Simulation summary

formula	space group	system	functional	remark	result	measured
InScY2N4	P2/m	-0.8% (001) biaxial strain	DFT (PBEsol)	-	mh* (harmonic average over directions) 0.416 m_0; ΔE vs. the undeformed cell 2.236 meV/atom; mean in-plane stress σ∥ (positive = tensile) -3.270 GPa	-
GaInZn3O6	R3m	uniaxially strained by +1.2% along [1-100]	DFT (PBEsol)	-	mh* (harmonic average over directions) 0.907 m_0; ΔE vs. the undeformed cell 0.759 meV/atom; uniaxial normal stress (compression negative) 1.720 GPa	-
Al2ScLuO6	P2_1/c	-	DFT (PBE)	-	mh* (harmonic average over directions) 1.257 m_0; polycrystalline shear modulus in the Voigt-Reuss-Hill approximation 66.26 GPa; Hill-averaged Young's modulus 172.6 GPa	-
RbLaS2	R-3m	+0.8% uniaxial strain along [0001]	DFT (r2SCAN)	-	mh* (harmonic average over directions) 0.746 m_0	-
AlGaLi2O4	C222_1	+2% (001) biaxial strain, out-of-plane dimension fixed	DFT (PBE)	-	mh* (harmonic average over directions) 2.801 m_0; ΔE vs. the undeformed cell 4.716 meV/atom; mean in-plane stress σ∥ (positive = tensile) 3.668 GPa	-
manganese monoxide (MnO)	R-3m	uniaxially strained by +1% along [11-20]	DFT (PBEsol)	-	mh* (harmonic average over directions) 0.699 m_0; largest on-site spin moment 4.263 μ_B; ΔE vs. the undeformed cell 0.467 meV/atom; uniaxial normal stress (compression negative) 1.558 GPa	unstrained MnO (AF rB1 (rhombohedrally distorted B1), R-3m): ordered moment 4.45 μB (for Mn)
ordered W0.5Mo0.5S2	-	nanosheet	GFN1-xTB (tight binding)	-	mh* (harmonic average over directions) 1.190 m_0	-
InGa2N3	R3	-	DFT (r2SCAN)	-	mh* (harmonic average over directions) 0.344 m_0	-
CdAl2O4	Fd-3m	on the lattice of ZnAl2O4	DFT (r2SCAN)	doubtful	mh* (harmonic average over directions) 0.791 m_0	-
ScInN2	P4/mmm	+1% uniaxial strain along [110]	DFT (r2SCAN)	doubtful	mh* (harmonic average over directions) 0.593 m_0	-
ordered Zn0.75Cd0.25F2	Pm-3m	-	DFT (PBE)	-	mh* (harmonic average over directions) 2.352 m_0	-
cubic hafnium dioxide	Fm-3m	-	DFT (PBE)	-	mh* (harmonic average over directions) 0.735 m_0	-
BiCuK2Br6	Fm-3m	in the K2CuBiI6 lattice	r²SCAN+D3(BJ)	-	mh* (harmonic average over directions) 0.759 m_0	-
InLaS3	P3m1	-	DFT (PBE)	doubtful	mh* (harmonic average over directions) 0.980 m_0	-
ordered Sn0.5Ge0.5Se2	-	nanosheet, biaxial strain ε∥ = +2.4%	DFT (PBEsol)	-	mh* (harmonic average over directions) 0.368 m_0; ΔE vs. the undeformed cell 11.63 meV/atom; average in-plane stress (tensile positive) 1.935 N/m	-
InSc6N7	R-3m	-	DFT (PBE)	doubtful: the gap is so narrow that the bands may be inverted	mh* (harmonic average over directions) 0.392 m_0	-
LiScF4	R-3m	-	DFT (r2SCAN)	doubtful	mh* (harmonic average over directions) 2.593 m_0	-
KBBF (Be2KBO3F2)	R32	-2.25% (0001) biaxial strain	DFT (PBE)	doubtful	mh* (harmonic average over directions) 1.997 m_0	-
Hf2SrBaO6	Cmmm	-	PBE+U	doubtful	mh* (harmonic average over directions) 1.245 m_0	-
AlGaSc2O6	P-6m2	-3.6% (0001) biaxial strain	DFT (r2SCAN)	-	mh* (harmonic average over directions) 1.384 m_0; ΔE vs. the undeformed cell 35.23 meV/atom; mean in-plane stress σ∥ (positive = tensile) -15.37 GPa	-
Sc2Se2Te	-	nanosheet, biaxial strain ε∥ = +2.4%	DFT (PBEsol)	-	mh* (harmonic average over directions) 0.184 m_0; ΔE vs. the undeformed cell 8.416 meV/atom; average in-plane stress (tensile positive) 2.218 N/m	-
Ga2BiLaO6	P4/mmm	P = 6 GPa	mBJ	doubtful	mh* (harmonic average over directions) 1.429 m_0	-
SnTiSr2O6	I4/m	in the Sr2HfSnO6 lattice	DFT (PBE)	doubtful	mh* (harmonic average over directions) 1.774 m_0	-
Ga6PAs5	P3m1	-	DFT (LDA)	-	mh* (harmonic average over directions) 0.101 m_0	-